{"formula": "BiBO3", "sg": "Cc", "xc": "HSE06 with spin-orbit coupling", "calculated band gap [eV]": 3.88}
{"formula": "Al7C3N3", "sg": "P6_3mc", "xc": "r2SCAN meta-GGA", "bulk modulus [GPa]": 181}
{"formula": "Li6MgTe4", "sg": "Fd-3m", "xc": "r²SCAN+rVV10", "formation energy [eV per atom]": -1.14}
{"formula": "MgGaAlON2", "sg": "Cmc2_1", "xc": "HSE06 hybrid DFT", "calculated least direct gap [eV]": 3.16}
{"formula": "KMn3Sb4", "sg": "P-3m1", "case": "(01-12) surface", "xc": "r2SCAN meta-GGA", "work function [eV]": 3.85}
{"formula": "Na2Pd3Pt3GeSi3", "sg": "Cm", "xc": "r2SCAN meta-GGA", "formation energy [eV per atom]": -0.65}
{"formula": "L10 NiPt", "sg": "P4/mmm", "xc": "the RPA on formation and cohesion (on r²SCAN's orbitals)", "formation energy by the RPA [eV per atom]": -0.10, "cohesive energy by the RPA [eV per atom]": 5.02, "experimental value": "Pt0.5Ni0.5 (alloy, Fm-3m): formation enthalpy -9.264 kJ/mol, or -0.09601 eV/atom (298 K, solid solution, from solid Pt and Ni)"}
{"formula": "RbBiO3", "sg": "C2/m", "xc": "r²SCAN+rVV10", "shear modulus [GPa]": 16, "Young's modulus [GPa]": 40}
{"formula": "Ca4GdO4N", "sg": "I4/m", "xc": "r2SCAN meta-GGA", "calculated band gap [eV]": 1.59}
{"formula": "Mg9ScZr8N18", "sg": "C2/m", "xc": "r2SCAN meta-GGA", "shear modulus [GPa]": 127, "Young's modulus [GPa]": 310}
{"formula": "KIn6As5Te2", "sg": "P-4m2", "xc": "the study of doping limits (r²SCAN, against HSE06's band edges)", "p-type doping limit above the valence-band top [eV]": 0.05, "n-type doping limit below the conduction-band bottom [eV]": -0.97}
{"formula": "CrNb2O3", "sg": "P4/mmm", "xc": "r2SCAN meta-GGA", "shear modulus [GPa]": 140, "Young's modulus [GPa]": 352}
{"formula": "NaSr4SnSe4", "sg": "P-4", "xc": "r2SCAN meta-GGA", "formation energy [eV per atom]": -1.91}
{"formula": "YNHCl", "sg": "R-3m", "xc": "r²SCAN+D4", "volume [Å³ per atom]": 16.2}
{"formula": "La2CuGaO6", "sg": "P2_1/c", "xc": "r2SCAN meta-GGA", "largest atomic moment [μB]": 0.79, "magnetisation [T]": 0.00, "lead of parallel spins over the best other order [meV per magnetic atom]": -172}
{"formula": "Rb2ZnSnTe4", "sg": "I-42m", "xc": "r²SCAN+rVV10", "density [g/cm³]": 5.15, "energy above competing phases [meV/atom]": -10, "cohesive energy [eV/atom]": 2.86}
{"formula": "Zr13Hg6N8", "sg": "P-3m1", "case": "(0001) surface", "xc": "RPBE", "remark": "on (0001), nearest to Hg", "barrier to splitting gaseous H2O in RPBE [eV]": 1.55, "transition-state energy for splitting H2O in RPBE [eV]": 1.55}
{"formula": "SrAg7FeV7F48", "sg": "C2/m", "xc": "r²SCANh", "calculated band gap [eV]": 1.18}
{"formula": "Pd3Se", "sg": "Cmcm", "xc": "r2SCAN meta-GGA", "formation energy [eV per atom]": -0.19}
{"formula": "MgSc2Se4 spinel", "xc": "r²SCAN+rVV10", "formation energy [eV per atom]": -1.83}
{"formula": "IrPt4Cu9Ga2", "sg": "I4/mmm", "xc": "r²SCAN+rVV10", "volume [Å³ per atom]": 12.8}
{"formula": "Cu(NO3)2", "sg": "Pmn21", "case": "(010) surface", "xc": "r²SCAN+U", "ionization energy [eV]": 7.85}
{"formula": "BaAl2Te4", "sg": "I422", "xc": "HSE06 with spin-orbit coupling where it matters, at 300 K", "density-of-states mass of the holes in HSE06 [mₑ]": 0.68}
{"formula": "Zr5N6", "sg": "R-3m", "case": "(0001) surface", "xc": "r2SCAN meta-GGA", "adsorption energy of whole H2O in r2SCAN [eV]": -0.40}
{"formula": "NaBiTe2", "sg": "Fd-3m", "xc": "r²SCAN+rVV10", "density [g/cm³]": 6.30, "energy above competing phases [meV/atom]": -60, "cohesive energy [eV/atom]": 2.81}
{"formula": "SnNb2O7", "sg": "C2/c", "case": "(11-1) surface", "xc": "r2SCAN meta-GGA", "ionization energy [eV]": 8.36}
{"formula": "KGdZn6Ni12O32", "sg": "Cm", "xc": "r²SCAN+U", "remark": "the magnetic order is undecided", "magnetic moment [μB per atom]": 0.13}
{"formula": "TaMoTe3I", "sg": "Pmmn", "xc": "r²SCAN+rVV10", "formation energy [eV per atom]": -0.34}
{"formula": "CsNb18C9O6", "sg": "P-31m", "xc": "r2SCAN meta-GGA", "volume [Å³ per atom]": 14.8}
{"formula": "Cs2MgBr2Cl2", "sg": "I4/mmm", "xc": "HSE06 hybrid DFT", "calculated band gap [eV]": 5.48}
{"formula": "Ge2SiO6", "sg": "P42/mnm", "xc": "HSE06 hybrid DFT", "volume [Å³ per atom]": 8.7}
{"formula": "Sr7Pd5Pt12", "sg": "P-43m", "xc": "r2SCAN meta-GGA", "magnetic moment [μB per atom]": 0.00}